DFT results

compound  space group  theory  result
Ba2V2O7  No. 2  DFT-r2SCAN  high-frequency relative permittivity 3.41; ionic contribution to the dielectric constant 6.76; index of refraction (n) 1.85; birefringence δ 0.055; optical reflectivity at photon energies below Eg 0.088; electronic polarisability 19.2 Å³ per formula unit
K3Cu3P2  No. 166  DFT-r2SCAN  high-frequency relative permittivity 6.74; ionic contribution to the dielectric constant 4.21; index of refraction (n) 2.60; birefringence δ 0.499; optical reflectivity at photon energies below Eg 0.197; electronic polarisability 29.0 Å³ per formula unit
Sr2ScGaSe5  No. 36  DFT-HSE06  high-frequency relative permittivity 6.13; index of refraction (n) 2.48; birefringence δ 0.113; optical reflectivity at photon energies below Eg 0.180; electronic polarisability 34.7 Å³ per formula unit
YAg2O4  No. 15  DFT-HSE06  high-frequency relative permittivity 7.16; index of refraction (n) 2.68; birefringence δ 0.319; optical reflectivity at photon energies below Eg 0.208; electronic polarisability 14.1 Å³ per formula unit
FeN2F2  No. 12  DFT-HSE06  high-frequency relative permittivity 2.08; index of refraction (n) 1.44; birefringence δ 0.030; optical reflectivity at photon energies below Eg 0.033; electronic polarisability 4.46 Å³ per formula unit
RbBSe3  No. 14  DFT-HSE06  high-frequency relative permittivity 4.44; index of refraction (n) 2.11; birefringence δ 0.387; optical reflectivity at photon energies below Eg 0.127; electronic polarisability 16.8 Å³ per formula unit
La2HfN2Te2  No. 139  DFT-HSE06  high-frequency relative permittivity 9.29; index of refraction (n) 3.05; birefringence δ 0.059; optical reflectivity at photon energies below Eg 0.256; electronic polarisability 28.1 Å³ per formula unit
ZrMo2O8  No. 164  DFT-HSE06  high-frequency relative permittivity 3.66; index of refraction (n) 1.91; birefringence δ 0.138; optical reflectivity at photon energies below Eg 0.098; electronic polarisability 18.8 Å³ per formula unit
MgCoCrS4  No. 74  r2SCAN and HSE06  high-frequency relative permittivity 7.42; ionic contribution to the dielectric constant 2.22; index of refraction (n) 2.72; birefringence δ 0.151; optical reflectivity at photon energies below Eg 0.214; electronic polarisability 20.2 Å³ per formula unit
double perovskite Cs2NaFeCl6  -  DFT-HSE06  high-frequency relative permittivity 3.02; index of refraction (n) 1.74; birefringence δ 0.000; optical reflectivity at photon energies below Eg 0.073; electronic polarisability 26.0 Å³ per formula unit
BaMgSnTe3  No. 11  DFT-HSE06  high-frequency relative permittivity 7.60; index of refraction (n) 2.76; birefringence δ 0.410; optical reflectivity at photon energies below Eg 0.219; electronic polarisability 36.2 Å³ per formula unit
CaRh2O4  No. 62  DFT-HSE06  high-frequency relative permittivity 6.18; index of refraction (n) 2.49; birefringence δ 0.196; optical reflectivity at photon energies below Eg 0.182; electronic polarisability 11.5 Å³ per formula unit
BaAl4Se7  No. 7  r2SCAN and r2SCAN+rVV10  high-frequency relative permittivity 5.33; ionic contribution to the dielectric constant 6.94; index of refraction (n) 2.31; birefringence δ 0.044; optical reflectivity at photon energies below Eg 0.156; electronic polarisability 44.3 Å³ per formula unit
AgRuF7  No. 14  DFT-HSE06  high-frequency relative permittivity 3.24; index of refraction (n) 1.80; birefringence δ 0.306; optical reflectivity at photon energies below Eg 0.081; electronic polarisability 12.5 Å³ per formula unit
RbCuO2  No. 63  DFT-r2SCAN  high-frequency relative permittivity 3.58; ionic contribution to the dielectric constant 2.56; index of refraction (n) 1.89; birefringence δ 0.851; optical reflectivity at photon energies below Eg 0.095; electronic polarisability 8.59 Å³ per formula unit
K2Cu3(SeO3)4  No. 2  r2SCAN and HSE06  high-frequency relative permittivity 3.21; ionic contribution to the dielectric constant 4.39; index of refraction (n) 1.79; birefringence δ 0.158; optical reflectivity at photon energies below Eg 0.080; electronic polarisability 31.3 Å³ per formula unit